Computed values

[DFT (r2SCAN)] Bi5Fe2O12 (C2/m): volume = 13.7 Å³/atom
[hybrid DFT (HSE06)] Sr₃Sb₂O₆ (P1̄, no. 2): calculated band gap = 3.68 eV
[DFT (r2SCAN)] Mo₂Mn₃Si (P6₃/mmc, no. 194), (101̄1) face: surface energy = 2.40 J/m2
[DFT (r2SCAN)] V₈O (I4/mmm, no. 139): density = 6.25 g/cm³, energy above competing phases = 11 meV/atom, cohesive energy = 5.00 eV/atom, states at Fermi level = 0.90 per eV per atom
[MS2] Zr₆Os₇Ga₁₆ (Fm3̄m, no. 225): formation energy = -0.40 eV/atom
[hybrid DFT (HSE06)] Li₅TiAs₃ (C2/c, no. 15): volume = 18.0 Å³/atom
[DFT (r2SCAN)] MnFeGa (Pnma, no. 62), (001) face: work function = 4.17 eV
[DFT (r2SCAN)] Ti₅TaOs₄ (P4/mmm, no. 123): shear modulus = 123 GPa, Young's modulus = 313 GPa
[DFT (r2SCAN)] Ti₃CuGa₂ (Cmmm, no. 65): calculated band gap = 0.00 eV
[DFT (r2SCAN)] C5A3 (C5A3), (001) face (remark: may be polar): surface energy = 1.46 J/m2
[r2SCAN+U] Gd₂MoO₆ (C2/c, no. 15): volume = 13.2 Å³/atom
[hybrid DFT (HSE06)] silver tetracyanoborate (AgBC₄N₄) (P4̄3m, no. 215): net magnetic moment = 0.00 μB/atom
[DFT (r2SCAN)] MnFe₇ (I4/mmm, no. 139), (213) face: surface energy = 2.43 J/m2
[r2SCAN+rVV10] Tl₈S₃I₂ (C2/m, no. 12), (201) face (remark: perhaps lowered by a distortion): surface energy = 0.23 J/m2
[hybrid DFT (HSE06)] MgTiN₂ (R3̄m, no. 166): calculated least direct gap = 2.56 eV
[r2SCAN+U+rVV10] NiGeO₃ (R3̄, no. 148): net magnetic moment = 0.00 μB/atom